* La<sub>3</sub>SbS<sub>3</sub> in No. 161: r²SCAN+rVV10 total magnetic moment per atom 0.0 μB per atom